G0W0 from r2SCAN predicts that Al2GeO6H2 (space group C2/c, #15) has a calculated difference between the direct and fundamental G0W0 band gaps without excitonic effects of 0.00 eV.
r2SCAN gives NaLiO (space group P-62m) a calculated minimum direct band gap of 4.31 eV.
PBE predicts that AgMnF6 (space group P-1) has an E_f of -1.89 eV/atom.
r2SCAN gives Pb2FeWO6 (space group Fm-3m) a mass density of 9.83 g cm⁻³, an E_compound − E_competing phases of 70 meV atom⁻¹, an E_coh per atom of 5.26 eV/atom and a D(EF) of 0.20 per eV per atom.
r2SCAN+U predicts that OsMn2CoO6 (space group P21/c, #14) has a highest magnetic moment on any atom of 4.09 μB, a spontaneous magnetization of 1.21 T, an absolute DOS spin polarization at EF of 91 % and a FM stabilisation energy against the most favourable competing order of 5 meV per magnetic atom.
r2SCAN predicts that FeRe2B2 (space group Immm, #71) has a net magnetization of 0.30 Bohr magnetons per atom.
r2SCAN+rVV10 gives CrBeHgF4 (space group P42/mmc, #131) a mass density of 4.39 g cm⁻³, an E_compound − E_competing phases of 128 meV atom⁻¹ and an E_coh per atom of 4.28 eV/atom.
optB86b-vdW predicts that alpha-SnO (space group P4/nmm) has a calculated minimum vertical gap of the isolated monolayer minus its band gap of 0.12 eV, a monolayer ionization potential of 5.60 eV, a vacuum level difference across the freestanding monolayer of 0.00 eV, a calculated bandgap difference ΔEg (isolated layer minus bulk crystal) of 2.91 eV and an isolated-layer net areal moment density m/A of 0 μB per nm².
PBE predicts that MoMnRbF6 (space group F-43m, #216) has an E_f of -2.41 eV/atom.
r2SCAN+rVV10 predicts that ZrUO4Cl2 (space group Amm2, #38) has an E_f of -2.89 eV/atom.
PBE predicts that MnRb2I6 (space group P-3m1, #164) has an atomic volume of 47.0 A^3/atom.
r2SCAN+rVV10 predicts that CaKCl3 (space group R3c, #161) has a net magnetization of 0.00 Bohr magnetons per atom.
r2SCAN predicts that CuRbF3 (space group C2/c, #15) has a mass density of 4.16 g cm⁻³, an E_compound − E_competing phases of 64 meV atom⁻¹ and an E_coh per atom of 3.77 eV/atom.
r2SCAN predicts that BePtZr (space group Pnma, #62) has a mass density of 10.82 g cm⁻³, an E_coh per atom of 5.97 eV/atom and a D(EF) of 0.52 per eV per atom.
r2SCAN gives YLiCs2Sb2 (space group P-4m2, #115) a mass density of 4.29 g cm⁻³, an E_compound − E_competing phases of -23 meV atom⁻¹ and an E_coh per atom of 2.94 eV/atom.
HSE06 gives NaBe2BO3F2 (space group R32, #155) a calculated Eg of 7.51 eV.
r2SCAN+rVV10 predicts that PbAc2Sb4 (space group P-4m2, #115) has an atomic volume of 34.9 A^3/atom.
r2SCAN+rVV10 predicts that TaCrF7 (space group Imma, #74) has a highest magnetic moment on any atom of 3.03 μB, a spontaneous magnetization of 0.00 T and a FM stabilisation energy against the most favourable competing order of -5 meV per magnetic atom.
HSE06 predicts that Li2MnOS (space group I212121) has a calculated Eg of 3.15 eV.
DD-r2SCANH with spin-orbit coupling gives Y2NbReN6 (space group Pc) a calculated Eg of 1.83 eV.
r2SCAN+D4 gives NO2 (space group P21/m, #11) an E_f of -0.11 eV/atom.
r2SCAN predicts that UO3 (space group Pm-3m, #221) has a net magnetization of 0.00 Bohr magnetons per atom.
PBE+U gives FeLi3SiO5 (space group C2, #5) an atomic volume of 8.4 A^3/atom.
r2SCAN predicts that Cr2MnO6 (space group P42/mnm, #136) has a net magnetization of 0.78 Bohr magnetons per atom.
rev-vdW-DF2 gives BrCl7O2 (space group P1, #1) an atomic volume of 25.8 A^3/atom.
r2SCAN gives Zn2Mg2RbAs3 (space group R-3m, #166) an E_f of -0.63 eV/atom.
r2SCAN+rVV10 gives Tl2HgBe2F8 (space group R-3m) a calculated Eg of 3.10 eV.
DD-r2SCANH with spin-orbit coupling predicts that NbIBr3 (space group C2, #5) has a calculated Eg of 1.55 eV.
When FeCl3 (BiI3 type, R-3) is measured, the formation enthalpy is -95.46 kcal/mol, or -1.035 eV/atom (298 K). r2SCAN+U+rVV10 gives FeCl3 (space group Imm2) an E_f of -0.95 eV/atom.
r2SCAN gives CsKLiAlF6 (space group F-43m) a mass density of 3.85 g cm⁻³ and an E_coh per atom of 4.60 eV/atom.
r2SCAN gives In2NiLu6 (space group Immm, #71) an atomic volume of 25.4 A^3/atom.
r2SCAN+rVV10 predicts that vacancy-ordered double perovskite HfRb2I6 has an atomic volume of 41.9 A^3/atom.